## Mn1 Se2 Zn1 in I4̄2d, temperature: 300, mass of: Zn, mass: 184.0
Boltzmann equation in the hybrid HSE06, with Zn's mass set to 184 results
remark: without scattering by spins
κ_ph,b (300 K, HSE06 BTE, modified mass for one atomic species): 7.58 W/(m·K)
c-axis lattice thermal conductivity κ_l at T = 300 K from Boltzmann transport with the HSE06 hybrid functional and a modified mass for one element: 7.80 W/(m·K)